RPBE//rev-vdW-DF2 run on Al(C2H5)(dmap) adsorbed on Al-terminated Ni2Al3(10-11), dmap: 1-dimethylamino-2-propoxide (remark: the same calculation in rev-vdW-DF2 missed its lab check) finished: ΔE_form, energy zero set by solid Al and CH4, H2O, NH3 and H2 gases = 5.55 eV
DFT (r2SCAN) run on Mn at the [1-100](11-24) STGB in hcp Ru (tilt axis [1-100], boundary plane (11-24)), most energetically favourable interstice, solute density of one atom per 0.65 nm² (remark: this method missed its lab check) finished: E_seg relative to a substitutional site in bulk Ru (negative if bound) = 0.34 eV
r2SCAN+rVV10 run on α-cristobalite SiO2(101) with 4.9 single silanols per nm², reaction Sn-O-H* + ZnEt2 → Sn-O-ZnEt* + C2H6 (next cycle's ligand exchange; following O-H* + SnCl4 → O-SnCl3* + HCl and then O-SnCl3* + H2O → O-SnCl2(OH)* + HCl and then O-SnCl2(OH)* + H2O → O-SnCl(OH)2* + HCl and then O-SnCl(OH)2* + H2O → O-Sn(OH)3* + HCl; the grafted Sn is bonded to one O and one OH of the surface), 1.63 nm² cell (remark: the starting surface has a lower form) finished: ZPE contribution to E_a (from the adsorbed state) = -0.12 eV, zero-point vibrational energy (ZPVE) correction to the transition state energy with respect to the isolated reactants = -0.09 eV, ΔE_ZPE for reactant adsorption before reaction = 0.03 eV, ZPE(separated products) − ZPE(separated reactants) = 0.02 eV
HSE06 on r2SCAN geometries run on a-InGaZnO4 (cooling rate 3 K/ps), Zn atom (bonded to 4 O; 3.45 Å from the defect) at an O vacancy with one H 2.1 Å away (charge -1; as H on metal; the missing O was bonded to 2 In, 1 Ga and 1 Zn; the metals nearest to the vacant site are In at 1.3 Å, In at 2.1 Å, Ga at 2.3 Å, Zn at 2.7 Å and Ga at 3.4 Å) (remark: such values missed their lab check; a learned potential made the glass; metals trap two of the electrons, and in HSE06 such forms are almost never as stable as charge +1) finished: C_Q (e²qQ/h) of ⁶⁷Zn = 26.3 MHz